First-principles data

NiPdCo3 (space group Cmcm, No. 63) | DFT (r2SCAN) | magnetization M: 1.30 μB/atom
Co2Mn (space group Cmcm, No. 63), (010) facet, slab thickness = 12.7 Å | DFT-PBEsol (remark: doubtful) | magnetization M: 0.38 μB/atom
PtCoIr2 (space group R3m, No. 160), (11-20) facet, slab thickness = 8.1 Å | HISS | magnetization M: 0.89 μB/atom
IrFe8 (space group I4/mmm, No. 139), (100) facet, slab thickness = 8.5 Å | DFT (r2SCAN) | magnetization M: 2.69 μB/atom
SnVS2Se2 (space group Pm, No. 6), ultrathin sheet, 1L | r2SCAN+D3(BJ) | magnetization M: 0.19 μB/atom
NiAg4Fe5 (space group Pmmm, No. 47) | DFT (r2SCAN) | magnetization M: 1.55 μB/atom
NbIr, (101) film, about 9 Å thick, with Mn for the outermost Nb | hybrid DFT (HSE06) | magnetization M: 0.94 μB/atom
VMnSb2O8 (space group Cmmm, No. 65), (010) facet, slab thickness = 9.8 Å | DFT (r2SCAN) | magnetization M: 0.50 μB/atom
Co2CaAs2 (space group P4/nmm, No. 129), (100) facet, slab thickness = 6.1 Å | DFT (r2SCAN) | magnetization M: 0.42 μB/atom
CoSb2O6 (cobalt antimonate) (space group P-31m, No. 162), (10-11) facet, slab thickness = 9.4 Å | hybrid DFT (HSE06) (remark: not the ground state) | magnetization M: 0.33 μB/atom
MoCrSm2O8 (space group I-4m2, No. 119) | PBEsol+SOC | magnetization M: 0.99 μB/atom
TiCrIrZn (space group F-43m), (110) surface, 6.4 Å film | DFT (LDA) | magnetization M: 0.64 μB/atom